DFT results

Q: What does DFT-LDA give for rutile TiO2 with 4 Sn for Ti in 8 formula units (one quasi-random cell, stress-free, space group Cm, the ideal rutile cell's axes a ≤ b, single domain at 0 K and fixed strain) (remark: the same calculation in r2SCAN+rVV10 missed its lab check; the cell is polar, so this may be a frozen ferroelectric's response; undoped rutile TiO2 comes out much too soft)?
A: The secant permittivity along c between ±1 MV/cm is 41.7, the field-induced polarisation along c at 1 MV/cm, stiffer sense is 3.60 μC cm⁻², the energy storage density at 1 MV/cm in the stiffer direction along the c axis is 1.79 J/cm³, the induced polarization at 1 MV/cm in the softer direction along the c axis is 3.61 μC cm⁻² and the stored energy density W at E = 1 MV/cm (E ∥ c, softer sense) is 1.80 J/cm³.

Q: What does DFT-LDA give for a (100)-oriented TiO2/SnO2 superlattice in the rutile structure (1 and 3 cation planes in turn, stress-free, space group P2, the ideal rutile cell's axes, single domain at 0 K and fixed strain) (remark: the same calculation in r2SCAN+rVV10 missed its lab check; undoped rutile TiO2 comes out much too soft)?
A: The dielectric constant κ normal to the layers, averaged over the field range ±1 MV/cm is 15.6, the polarization change ΔP_⊥ under 1 MV/cm applied normal to the layers is 1.29 μC cm⁻² and the energy-storage density W at E = 1 MV/cm (E ⊥ layers) is 0.65 J/cm³.